Simulation summary

| formula | space group | case | theory | remark | result | experiment |
|---|---|---|---|---|---|---|
| CsTaF6 | R-3 | - | DFT-HSE06 | doubtful: it relaxed to a cell whose proportions differ from the given one's by over 8% | calculated smallest direct gap 8.719 eV | - |
| L10 PtMn | - | biaxially strained by +1% in the (100) plane | DFT-HSE06 | - | largest spin moment on one atom 4.285 μB | unstrained PtMn (P4/mmm): ordered moment = 4.3 μB (for Mn, atomically ordered) |
| ZnCu2In2S5 | P1, no. 1 | - | PET-OMAD-S (machine-learned potential) | - | lowest optical phonon at the zone centre (negative if imaginary) 45.98 cm⁻¹ | - |
| Na3VTe4 | R3m, no. 160 | at 1.5 gigapascals | BEEF-vdW | doubtful: so small a gap may close between the k-points | calculated band gap 0.08 eV | - |
| Y3AsO6 | R-3, no. 148 | - | DFT-r2SCAN | doubtful | hole mass (harmonic mean over directions) 2.447 m_e | - |
| In6N4PAs | P3m1, no. 156 | biaxially strained by +1% in the (0001) plane | mBEEF | doubtful | energy relative to the unstrained cell 1.531 meV/atom | - |
| Ir3GaB | R-3m, no. 166 | - | DFT-r2SCAN | - | volume 13.7 Å³/atom | - |
| Mg2SiS4 | P-3m1, no. 164 | - | DFT-r2SCAN | - | hole mass (harmonic mean over directions) 2.416 m_e; shear modulus (Hill average) 30.10 GPa; Young's modulus (Hill average) 77.08 GPa; elastic constant C11 85.77 GPa; elastic constant C12 41.88 GPa | - |
| C8H2Cl4O4 | C2/m, no. 12 | at 4.5 gigapascals | r2SCAN+rVV10 | doubtful | mean electron effective mass 1.96 m_e | - |
| VMoSe4 | Cm, no. 8 | - | HSE06+D3(BJ) | - | formation energy -0.74 eV/atom | - |
| In2GaP2As | Cm, no. 8 | - | DFT-r2SCAN | - | hole mass (harmonic mean over directions) 0.148 m_e; shear modulus (Hill average) 37.94 GPa; Young's modulus (Hill average) 96.26 GPa; Poisson's ratio (Hill average) 0.269; Vickers hardness (empirical estimate) 5.729 GPa | - |
| CaTiSeO6 | P312, no. 149 | - | DFT-PBEsol | - | bulk modulus 114 GPa | - |
| In2AlN2As | Cm, no. 8 | - | DFT-PBEsol | - | formation energy -0.28 eV/atom | - |
| VW3O8 | Immm, no. 71 | -3.6% strain along the [001] axis, no transverse cell relaxation | DFT-PBEsol | - | net magnetic moment 0.04 μB/atom | - |
| Sn3Sb | I-42d, no. 122 | - | DFT-r2SCAN | - | calculated band gap 0.00 eV | - |
| Ag2GeS3 | Cc, no. 9 | biaxially strained by -1.5% in the (001) plane | DFT-PBEsol | doubtful: the gap is so narrow that the bands may be inverted | mean electron effective mass 0.08 m_e | - |
| C6H9GaF3NO | P21/c, no. 14 | - | SevenNet-l3i5+D3(BJ) (machine-learned potential) | - | bulk modulus 11 GPa | - |
| C5FeS5 | C2/c | at 6 GPa | rev-vdW-DF2 | - | hole mass (harmonic mean over directions) 1.115 m_e | - |
| SbTeSe4 | C2/m | - | PET-MAD-S 1.6 (machine-learned potential) | doubtful: it includes the strain energy of another functional's geometry | energy relative to the P2/m order 3.260 meV/atom | - |
| B4N3P | Amm2, no. 38 | - | DFT-PBEsol | - | shear modulus (Hill average) 254.3 GPa; Young's modulus (Hill average) 587.4 GPa; Poisson's ratio (Hill average) 0.155; Vickers hardness (empirical estimate) 38.39 GPa; longitudinal speed of sound in a polycrystal 13.72 km/s | - |
| InGaAl5P7 | R3m | - | DD-r2SCANH | - | calculated band gap 2.04 eV | - |
| Sc3InAlN5 | R3m, no. 160 | biaxially strained by +1.5% in the (10-10) plane | DFT-PBEsol | - | hole mass (harmonic mean over directions) 0.632 m_e; energy relative to the unstrained cell 6.305 meV/atom; mean in-plane stress, positive in tension 6.213 GPa | - |
| Ni2In3Bi | Fmm2, no. 42 | with the lattice vectors of Ag2In3Bi | DFT-HSE06 | - | calculated band gap 0.00 eV | - |
| Ca2Pt2Hg | Immm, no. 71 | - | DFT-PBEsol | without LO-TO splitting | highest zone-center phonon frequency 222 cm-1 | - |